crystal	system	theory	remark	result
hydroxylated wurtzite ZnO(0001) with 5.6 bridging OH per nm², after adsorbing 7.4 HF per nm²	surface area of 1.08 nm² per cell	r²SCAN+rVV10	a rebuilt layer, which a real surface needn't reach; the polar slab has an unscreened field	avg. Bader partial charge prior to modification, surface Zn binding 2 added F 1.32 e; mean Bader charge of surface Zn bonded to 2 added F, after modification 1.38 e; mean Zn–O back-bond length before modification, for back bonds that stay intact, surface Zn bonded to 2 of the added F 2.045 Å; final mean length of surviving Zn–O back bonds at surface Zn coordinated by 2 added F 2.021 Å
initially bare Si0.5Ge0.5(100), with buckled dimers (p(2×2)), after adsorbing 13.1 F per nm²	1.23 nm² cell	r²SCAN+rVV10	a rebuilt layer, which a real surface needn't reach; one random arrangement of the alloy	avg. Bader partial charge prior to modification, surface Ge binding 1 added F 0.08 e; mean Bader charge of surface Ge bonded to 1 added F, after modification 0.56 e; mean length of the intact back bonds to Ge, Si before the modification (surface Ge bonded to 1 F of the added atoms) 2.509 Å; mean length of the intact back bonds to Ge, Si after the modification (surface Ge bonded to 1 F of the added atoms) 2.417 Å
InGaZnO$_4$ (amorphous, initially bare) after 2-for-1 substitution of Br for O at 1.7 O sites per square nanometer	surface area of 1.16 nm² per cell	r²SCAN+rVV10	one patch of a glass that a learned potential made	avg. Bader partial charge prior to modification, surface Zn binding 1 added Br 1.29 e; mean Bader charge of surface Zn bonded to 1 added Br, after modification 1.25 e; mean Zn–O back-bond length before modification, for back bonds that stay intact, surface Zn bonded to 1 of the added Br 1.950 Å; final mean length of surviving Zn–O back bonds at surface Zn coordinated by 1 added Br 1.949 Å
initially bare amorphous HfO2, after adsorbing 10.0 HBr per nm²	1.20 nm² cell	r²SCAN+rVV10	a rebuilt layer, which a real surface needn't reach; one patch of a glass that a learned potential made	mean Bader charge before the modification, lifted surface O bonded to 3 H of the added atoms -1.33 e; mean net Bader charge after modification, lifted surface O atoms bonded to 3 added H atoms -1.20 e
Si(100)-(2×1) passivated with one H per dimer atom, in which 0.8 H/nm² have been swapped for Br	surface area of 1.18 nm² per cell	r²SCAN+rVV10	-	avg. Bader partial charge prior to modification, surface Si binding 1 added Br 0.68 e; mean Bader charge of surface Si bonded to 1 added Br, after modification 0.50 e; initial mean bond distance to back-bonded Si neighbours, intact bonds, for surface Si that takes up 1 added Br 2.373 Å; mean bond distance from surface Si carrying 1 added Br to its back-bonded Si neighbors, intact bonds, after modification 2.371 Å
rearranged, otherwise clean β-Ga$_2$O$_3$(010) slab with HCl adsorbed at an areal density of 10.2 nm⁻²	surface area of 1.37 nm² per cell	r²SCAN+rVV10	a rebuilt layer, which a real surface needn't reach	avg. Bader partial charge prior to modification, surface O binding 1 added H -1.29 e; mean Bader charge of surface O bonded to 1 added H, after modification -1.29 e; mean O–Ga back-bond length before modification, for back bonds that stay intact, surface O bonded to 1 of the added H 1.900 Å; final mean length of surviving O–Ga back bonds at surface O coordinated by 1 added H 1.904 Å
Cl/Al(110) with 13.3 Cl atoms nm⁻² adsorbed on the originally clean surface	surface area of 0.90 nm² per cell	r²SCAN+rVV10	a rebuilt layer, which a real surface needn't reach	mean Bader charge before the modification, lifted surface Al bonded to 4 Cl of the added atoms -0.07 e; mean net Bader charge after modification, lifted surface Al atoms bonded to 4 added Cl atoms 2.47 e
bare NiAl(110) following iodine adsorption, 4.3 × 10¹⁴ cm⁻² I added	surface area of 0.92 nm² per cell	r²SCAN+rVV10	-	avg. Bader partial charge prior to modification, surface Ni binding 1 added I -1.81 e; mean Bader charge of surface Ni bonded to 1 added I, after modification -1.61 e; mean Ni–Al back-bond length before modification, for back bonds that stay intact, surface Ni bonded to 1 of the added I 2.448 Å; final mean length of surviving Ni–Al back bonds at surface Ni coordinated by 1 added I 2.461 Å
originally adsorbate-free diamond(100) with rows of non-buckled dimers in 2×1 order, with 15.8 F nm⁻² added by adsorption	surface area of 1.01 nm² per cell	r²SCAN+rVV10	r2SCAN+rVV10's magnetism here may be an artefact	avg. Bader partial charge prior to modification, surface C binding 1 added F -0.04 e; mean Bader charge of surface C bonded to 1 added F, after modification 0.65 e; initial mean bond distance to back-bonded C neighbours, intact bonds, for surface C that takes up 1 added F 1.469 Å; mean bond distance from surface C carrying 1 added F to its back-bonded C neighbors, intact bonds, after modification 1.566 Å
initially bare Ru(0001), after adsorbing 15.9 S per nm²	0.76 nm² cell	r²SCAN+rVV10	a rebuilt layer, which a real surface needn't reach	avg. Bader partial charge prior to modification, surface Ru binding 1 added S 0.06 e; mean Bader charge of surface Ru bonded to 1 added S, after modification 0.08 e; initial mean bond distance to back-bonded Ru neighbours, intact bonds, for surface Ru that takes up 1 added S 2.666 Å; mean bond distance from surface Ru carrying 1 added S to its back-bonded Ru neighbors, intact bonds, after modification 2.690 Å
OH-covered am-SiO$_2$ in a rearranged geometry, with 2.8 × 10¹⁴ OH/cm² replaced by Cl	surface area of 1.45 nm² per cell	r²SCAN+rVV10	a rebuilt layer, which a real surface needn't reach; one patch of a glass that a learned potential made	avg. Bader partial charge prior to modification, surface Si binding 1 added Cl 3.35 e; mean Bader charge of surface Si bonded to 1 added Cl, after modification 3.30 e; mean Si–O back-bond length before modification, for back bonds that stay intact, surface Si bonded to 1 of the added Cl 1.627 Å; final mean length of surviving Si–O back bonds at surface Si coordinated by 1 added Cl 1.623 Å
hydroxylated MgO(111), with 13.1 bridging OH per nm², after replacing 13.1 OH per nm² by Cl	0.92 nm² cell	r²SCAN+rVV10	a rebuilt layer, which a real surface needn't reach	mean Bader charge before the modification, lifted surface Mg bonded to 4 Cl of the added atoms 1.75 e; mean net Bader charge after modification, lifted surface Mg atoms bonded to 4 added Cl atoms 1.73 e
AlN(0001), with NH2 on three in four of the top Al atoms and NH3 on the rest, after adsorbing 4.0 HF per nm²	1.00 nm² cell	r²SCAN+rVV10	the polar slab has an unscreened field	mean Bader charge before the modification, lifted surface N bonded to 1 H of the added atoms -1.49 e; mean net Bader charge after modification, lifted surface N atoms bonded to 1 added H atoms -1.13 e
initially clean NiSi(010) (Pnma setting, b the shortest axis) after adsorption of 14.2 F/nm²	surface area of 1.13 nm² per cell	r²SCAN+rVV10	a rebuilt layer, which a real surface needn't reach; the starting surface has a lower form	avg. Bader partial charge prior to modification, surface Si binding 1 added F 0.29 e; mean Bader charge of surface Si bonded to 1 added F, after modification 1.23 e; bond distance before modification, averaged over the intact back bonds to the Ni and Si neighbors of surface Si that goes on to bind 1 added F 2.366 Å; average intact back-bond distance to Ni and Si on the modified surface, for surface Si coordinated by 1 added F 2.322 Å
initially clean monoclinic ZrO$_2$($\bar{1}$11) with 0.8 HBr per nm² adsorbed	surface area of 1.33 nm² per cell	r²SCAN+rVV10	-	avg. Bader partial charge prior to modification, surface Zr binding 1 added Br 2.65 e; mean Bader charge of surface Zr bonded to 1 added Br, after modification 2.63 e; mean Zr–O back-bond length before modification, for back bonds that stay intact, surface Zr bonded to 1 of the added Br 2.115 Å; final mean length of surviving Zr–O back bonds at surface Zr coordinated by 1 added Br 2.165 Å
Ir(111), with a quarter layer of O in fcc hollows (2×2), after adsorbing 11.8 Cl per nm²	surface area of 1.02 nm² per cell	r²SCAN+rVV10	a rebuilt layer, which a real surface needn't reach; r2SCAN+rVV10's magnetism here may be an artefact	mean Bader charge before the modification, lifted surface Ir bonded to 4 Cl of the added atoms -0.06 e; mean net Bader charge after modification, lifted surface Ir atoms bonded to 4 added Cl atoms 1.39 e
initially bare α-MoO3(010), after adsorbing 10.8 HF per nm²	1.29 nm² cell	r²SCAN+rVV10	a rebuilt layer, which a real surface needn't reach; the slab may be too thin	avg. Bader partial charge prior to modification, surface O binding 1 added H -1.05 e; mean Bader charge of surface O bonded to 1 added H, after modification -1.17 e; mean O–Mo back-bond length before modification, for back bonds that stay intact, surface O bonded to 1 of the added H 1.844 Å; final mean length of surviving O–Mo back bonds at surface O coordinated by 1 added H 1.935 Å
F/Cu(110) with 11.2 F atoms nm⁻² adsorbed on the originally clean surface	surface area of 0.72 nm² per cell	r²SCAN+rVV10	a rebuilt layer, which a real surface needn't reach	mean Bader charge before the modification, lifted surface Cu bonded to 2 F of the added atoms 0.00 e; mean net Bader charge after modification, lifted surface Cu atoms bonded to 2 added F atoms 0.79 e; initial (pre-modification) average length of the surviving Cu–Cu back bonds of a lifted surface Cu that gains 2 F from the added atoms 2.518 Å; final (post-modification) average length of the surviving Cu–Cu back bonds of a lifted surface Cu that has gained 2 F from the added atoms 2.700 Å
F-bearing a-Al$_2$O$_3$ + 3.6 HF(ads)/nm² in a rearranged geometry	surface area of 1.11 nm² per cell	r²SCAN+rVV10	a rebuilt layer, which a real surface needn't reach; one patch of a glass that a learned potential made	avg. Bader partial charge prior to modification, surface Al binding 2 added F 2.59 e; mean Bader charge of surface Al bonded to 2 added F, after modification 2.62 e; avg. length of intact Al–F/Al–O back bonds, before modification, surface Al binding 2 added F 1.833 Å; avg. length of intact Al–F/Al–O back bonds, after modification, surface Al with 2 added F 1.778 Å
bare InP(110) following chlorine adsorption, 1.4 × 10¹⁴ cm⁻² Cl added	surface area of 1.47 nm² per cell	r²SCAN+rVV10	-	avg. Bader partial charge prior to modification, surface P binding 1 added Cl -0.82 e; mean Bader charge of surface P bonded to 1 added Cl, after modification -0.12 e; mean P–In back-bond length before modification, for back bonds that stay intact, surface P bonded to 1 of the added Cl 2.528 Å; final mean length of surviving P–In back bonds at surface P coordinated by 1 added Cl 2.597 Å
Cl/Pd(110) with 18.7 Cl atoms nm⁻² adsorbed on the originally clean surface	surface area of 0.86 nm² per cell	r²SCAN+rVV10	a rebuilt layer, which a real surface needn't reach; its electronic state is in doubt; r2SCAN+rVV10's magnetism here may be an artefact	avg. Bader partial charge prior to modification, surface Pd binding 1 added Cl 0.00 e; mean Bader charge of surface Pd bonded to 1 added Cl, after modification 0.12 e; initial mean bond distance to back-bonded Pd neighbours, intact bonds, for surface Pd that takes up 1 added Cl 2.770 Å; mean bond distance from surface Pd carrying 1 added Cl to its back-bonded Pd neighbors, intact bonds, after modification 2.723 Å
β-Si$_3$N$_4$(0001) with 6.0 NH$_2$ per nm² and 6.0 NH per nm², after exchanging 2.0 NH$_2$ per nm² for Br	surface area of 1.50 nm² per cell	r²SCAN+rVV10	-	avg. Bader partial charge prior to modification, surface Si binding 1 added Br 3.22 e; mean Bader charge of surface Si bonded to 1 added Br, after modification 3.12 e; mean Si–N back-bond length before modification, for back bonds that stay intact, surface Si bonded to 1 of the added Br 1.723 Å; final mean length of surviving Si–N back bonds at surface Si coordinated by 1 added Br 1.708 Å
hydroxylated anatase TiO$_2$(001) with 4.7 singly coordinated OH per nm², after adsorbing 6.2 HF per nm²	surface area of 1.28 nm² per cell	r²SCAN+rVV10	a rebuilt layer, which a real surface needn't reach	avg. Bader partial charge prior to modification, surface Ti binding 1 added F 2.31 e; mean Bader charge of surface Ti bonded to 1 added F, after modification 2.38 e; mean Ti–O back-bond length before modification, for back bonds that stay intact, surface Ti bonded to 1 of the added F 1.907 Å; final mean length of surviving Ti–O back bonds at surface Ti coordinated by 1 added F 1.942 Å
initially bare TiN(100), after adsorbing 5.6 H per nm²	0.71 nm² cell	r²SCAN+rVV10	a rebuilt layer, which a real surface needn't reach	avg. Bader partial charge prior to modification, surface Ti binding 1 added H 1.81 e; mean Bader charge of surface Ti bonded to 1 added H, after modification 1.74 e; mean Ti–N back-bond length before modification, for back bonds that stay intact, surface Ti bonded to 1 of the added H 2.100 Å; final mean length of surviving Ti–N back bonds at surface Ti coordinated by 1 added H 2.081 Å